Computed values

compound; space group; case; experiment; method; result
KHgB2CN; Cm, no. 8; -; -; r2SCAN+rVV10; "modulus of rigidity (G) 26 GPa; tensile modulus 65 GPa"
Sc2NiAl8; P4/mmm, no. 123; -; -; r²SCAN; E_form -0.50 eV atom⁻¹
Na2Si2O5; Pbcm; -; -; r²SCAN; "weighted surface energy of the Wulff shape 0.45 J/m²; surface area fraction of the dominant form on the equilibrium crystal shape 43 %; degree of flatness of the equilibrium particle shape 1.05; elongation of the Wulff shape 3.64; sphericity of the equilibrium crystal shape 0.71; 5 nm particle formation energy -2.647 eV atom⁻¹"
NaAg3Ge2O6; C2/m, no. 12; -; -; r²SCAN; "modulus of rigidity (G) 48 GPa; tensile modulus 130 GPa"
Ca3In2Si3O12; Ia-3d, no. 230; H interstitial (H_i); -; r²SCAN; "H binding energy (one added atom) -2.62 eV; lattice volume expansion due to a single hydrogen interstitial 11.7 Å³; change in the cell's net magnetic moment due to a single hydrogen interstitial 1 Bohr magnetons"
ThAg2In; Fm-3m, no. 225; -; -; r²SCAN; E_form -0.25 eV atom⁻¹
SrCa2Pb4S7; C2/m, no. 12; carriers: holes; -; HSE06 with spin-orbit coupling where it matters, at 300 K; valence-band DOS effective mass m_d* from HSE06 0.86 m_0
hafnium nitride; P63/mmc, no. 194; -; HfN (rock salt, Fm-3m): bulk modulus = 306 GPa; r²SCAN; bulk modulus K 278 GPa
Zr3In2N2; R-3m; -; -; r²SCAN; "density 7.45 g/cm³; formation energy ΔE_cp relative to the most competing phases 102 meV atom⁻¹; cohesive energy (E_coh) 5.67 eV atom⁻¹; N(E_F) 0.63 per eV per atom"
Ba8Ta16PoO24(PO3)(PO4)15; R3, no. 146; -; -; r²SCAN; volume per atom 14.3 Å³ per atom
Hf3Se2; I4/mmm, no. 139; no spin; -; r2SCAN+rVV10; volume per atom 21.1 Å³ per atom
Mg3HfSn4I18; P3; -; -; HSE06; volume per atom 44.8 Å³ per atom
HfTa8Al; C2/m, no. 12; -; -; r²SCAN; E_form -0.01 eV atom⁻¹
ZnSnGeO5; Pnnm, no. 58; -; -; r²SCAN; net magnetization 0.00 μB per atom
NbPd3; Pmmn, no. 59; (101)-oriented surface; -; r²SCAN; E_surf 2.11 J/m²
CuMgBe2AlO5; R3m, no. 160; (11-20)-oriented surface; -; r²SCAN; E_surf 1.05 J/m²
ZnAu2SiS4; P-42c, no. 112; -; -; HSE06; computed band-gap energy 3.79 eV
Sn(CN2)2; Pbcn, no. 60; -; -; r²SCAN; volume per atom 14.9 Å³ per atom
Zn4PSeSBr; I-4, no. 82; -; -; r²SCAN; "density 4.53 g/cm³; formation energy ΔE_cp relative to the most competing phases 10 meV atom⁻¹; cohesive energy (E_coh) 2.74 eV atom⁻¹"
MnFe6Co4Al; P4/nmm, no. 129; (001)-oriented surface; -; r²SCAN; "E_ads(H) from r2SCAN -0.45 eV; E_ads(N) from r2SCAN -1.26 eV; r2SCAN-calculated ΔΔE_ads(H − N) 0.81 eV"
Zr5Hg4C4; P-3m1, no. 164; -; -; r²SCAN; net magnetization 0.00 μB per atom
Sm2ZrS5; Pnma, no. 62; -; -; r²SCAN; "density 5.43 g/cm³; formation energy ΔE_cp relative to the most competing phases -37 meV atom⁻¹"
Cu3Sc5In2S10; P2/m, no. 10; -; -; r2SCAN+rVV10; volume per atom 19.6 Å³ per atom
La8PdGe5; I-4, no. 82; N interstitial (N_i); -; r²SCAN; "N binding energy (one added atom) 1.43 eV; lattice volume expansion due to a single nitrogen interstitial 1.3 Å³; change in the cell's net magnetic moment due to a single nitrogen interstitial 0.00 Bohr magnetons"
RbNaLu2O4; P-6m2; -; -; r²SCAN; bulk modulus K 95 GPa
LuHf2ZrN5; Cm, no. 8; (103)-oriented surface; -; r²SCAN; E_surf 1.34 J/m²
copper(II) selenide; P63mc, no. 186; compare: structure; -; LDA against the same structure relaxed again; LDA energy relative to the lower-energy structure reported for its trial 39 meV atom⁻¹
KHgF3; Pm-3m, no. 221; -; -; r²SCAN; E_form -2.12 eV atom⁻¹
TiW4C5; P63/mmc, no. 194; -; -; r²SCAN; "density 13.63 g/cm³; formation energy ΔE_cp relative to the most competing phases -3 meV atom⁻¹; cohesive energy (E_coh) 7.82 eV atom⁻¹; N(E_F) 0.12 per eV per atom"
ScSCl; Pmmn, no. 59; -; -; vdW-DF3-opt2; volume per atom 22.7 Å³ per atom
BaTa10W12As4; P4/mmm, no. 123; -; -; r2SCAN+rVV10; E_form -0.28 eV atom⁻¹
magnesium germanium arsenide; I-42d, no. 122; (100)-oriented surface; -; r²SCAN; E_surf 0.79 J/m²